First-principles data

Task: estimate the r2SCAN+D3(BJ) result for a neutral Sn vacancy in Pd3Sn2S2 [No. 199] (28-atom cell, from the pure elements) (remark: doubtful: the cells may differ in a second way, such as a distortion that only some of them made, so their differences needn't come from the stated change).
Answer: formation energy 1.45 eV

Q: What does r2SCAN give for neutral antisite Ca on the La sublattice in Ca2LaFeO6 [No. 148] (40-atom cell, from the pure elements) (remark: not the ground state)?
A: The formation energy is 2.99 eV.

Task: estimate the HSE06 result for a neutral Hf-on-Pt antisite in Hf2Pt2AlSb [Fdd2] (24-atom cell, from the pure elements) (remark: doubtful: it includes the strain energy of another functional's geometry).
Answer: formation energy 7.65 eV

Task: estimate the HSE06 result for a neutral Se vacancy (site 2 of 3) in tin sesquiselenide (Sn2Se3) [No. 9] (30-atom cell, Se-rich) (remark: doubtful: it includes the strain energy of another functional's geometry).
Answer: formation energy 0.91 eV

Q: What does LDA give for a neutral Ga vacancy (site 2 of 3) in Ga3Al3PAs5 [No. 1] (24-atom cell, from the pure elements) (remark: doubtful: it includes the strain energy of another functional's geometry)?
A: The formation energy is 3.44 eV.

Q: What does LDA give for a neutral Pd vacancy (next to 2 In, 8 Pd and 2 Ti) in TiPd6In [No. 123] (32-atom cell, from the pure elements) (remark: doubtful: it includes the strain energy of another functional's geometry)?
A: The formation energy is 2.20 eV.

Q: What does HSE06 give for a neutral Au vacancy (site 1 of 4) in La3Au8Al3 [No. 2] (28-atom cell, from the pure elements) (remark: doubtful: it includes the strain energy of another functional's geometry)?
A: The formation energy is 1.09 eV.

Q: What does r2SCAN+SOC give for a neutral Sc vacancy (site 3 of 3) in Sc4TeSe3 [No. 47] (32-atom cell, from the pure elements) (remark: doubtful: it includes the strain energy of another functional's geometry)?
A: The formation energy is 0.14 eV.

Task: estimate the r2SCAN+rVV10 result for a neutral Sb-on-In antisite in InSb2O4Br [P4/mmm] (32-atom cell, from the pure elements).
Answer: formation energy 2.50 eV

Task: estimate the MACE-MPA-0 (machine-learned potential) result for neutral antisite Zn on the Au sublattice in Ba4Rh2AuZn [No. 187] (32-atom cell, from the pure elements).
Answer: formation energy 0.13 eV

Task: estimate the r2SCAN result for neutral antisite P on the Ga sublattice (site 2 of 2) in Ga3AlP2As2 [No. 35] (32-atom cell, from the pure elements).
Answer: formation energy 2.97 eV

Task: estimate the SevenNet-0 (machine-learned potential) result for neutral antisite Ta on the Ni sublattice in Ta2V3Ni [No. 166] (24-atom cell, from the pure elements).
Answer: formation energy 1.22 eV

Q: What does vdW-DF3-opt2 give for neutral antisite Ge on the Si sublattice in La2Rh4Ge3Si [No. 115] (40-atom cell, from the pure elements) (remark: doubtful: it includes the strain energy of another functional's geometry)?
A: The formation energy is 0.24 eV.

Task: estimate the HSE06 result for a neutral Au interstitial in Mg4AuSn [No. 166] (24-atom cell, from the pure elements) (remark: doubtful: it includes the strain energy of another functional's geometry).
Answer: formation energy -0.78 eV

Task: estimate the PBEsol+D3 result for a neutral P interstitial in Ca2GeP2 [No. 36] (30-atom cell, from the pure elements) (remark: doubtful: it includes the strain energy of another functional's geometry).
Answer: formation energy 0.85 eV

Task: estimate the PET-MAD-S 1.6 (machine-learned potential) result for a neutral Rh vacancy in La2RhPtP2 [No. 156] (54-atom cell, from the pure elements).
Answer: formation energy 1.05 eV

Q: What does PBEsol give for a neutral Ta vacancy in Be17Ta2 [No. 166] (38-atom cell, Be-rich)?
A: The formation energy is 1.89 eV.

Task: estimate the SOGGA result for a neutral In vacancy (site 1 of 5) in Ba2AgIn7 [P-4m2] (30-atom cell, from the pure elements) (remark: doubtful: it includes the strain energy of another functional's geometry).
Answer: formation energy 0.95 eV

Task: estimate the r2SCAN result for a neutral O vacancy (5-fold site) in LiBa4Ta3O12 [No. 229] (40-atom cell, from the pure elements).
Answer: formation energy 6.35 eV

Q: What does MACE-MPA-0 (machine-learned potential) give for a neutral Ru interstitial in Ca2RuRh3Si4 [No. 115] (30-atom cell, from the pure elements)?
A: The formation energy is 1.60 eV.

Task: estimate the LDA result for a neutral P vacancy (site 2 of 4) in InGa6P4As3 [No. 8] (42-atom cell, from the pure elements) (remark: doubtful: it includes the strain energy of another functional's geometry).
Answer: formation energy 3.57 eV

Task: estimate the PBEsol result for a neutral Zn vacancy in Mg3CdZn2O6 [No. 21] (48-atom cell, from the pure elements).
Answer: formation energy 6.19 eV

Task: estimate the HSE06 result for a neutral Nb vacancy (site 2 of 2) in Nb2WSe2Te4 [P3m1] (36-atom cell, from the pure elements) (remark: doubtful: it includes the strain energy of another functional's geometry).
Answer: formation energy 2.61 eV

Q: What does LDA give for a neutral Ga vacancy (6-fold site) in MgZnGa4O8 [No. 160] (56-atom cell, from the pure elements) (remark: doubtful: it includes the strain energy of another functional's geometry)?
A: The formation energy is 9.73 eV.

Task: estimate the PBEsol result for a neutral Mn vacancy in TaMnPt2 [No. 123] (32-atom cell, from the pure elements).
Answer: formation energy 1.81 eV

Q: What does PET-OMAD-S (machine-learned potential) give for a neutral Pt interstitial in Pt7PdGe2Si6 [Pm] (32-atom cell, from the pure elements)?
A: The formation energy is 1.38 eV.

Q: What does r2SCAN give for a neutral Si vacancy (site 1 of 3) in SiSn [No. 5] (30-atom cell, Sn-rich) (remark: doubtful: a label or description may not fit the structure that was computed)?
A: The formation energy is 2.46 eV.

Q: What does PET-OMAD-S (machine-learned potential) give for a neutral Au-on-Al antisite in ZrNiAuAl [P-6m2] (32-atom cell, from the pure elements)?
A: The formation energy is 0.94 eV.

Task: estimate the SevenNet-l3i5 (machine-learned potential) result for neutral antisite Cr on the Pt sublattice in CrPt2Al [No. 123] (32-atom cell, from the pure elements).
Answer: formation energy 0.94 eV

Q: What does HSE06 give for a neutral Mo vacancy (next to 8 Nb) in Nb7Mo5 [No. 65] (24-atom cell, Mo-rich) (remark: doubtful: it includes the strain energy of another functional's geometry)?
A: The formation energy is 3.32 eV.

Q: What does PBEsol give for a neutral Ge interstitial in NaInGe [F-43m] (24-atom cell, from the pure elements)?
A: The formation energy is 1.54 eV.

Task: estimate the MACE-MPA-0 (machine-learned potential) result for neutral H in an interstitial position in Na2TlAs [No. 11] (32-atom cell, from the pure elements).
Answer: formation energy 0.14 eV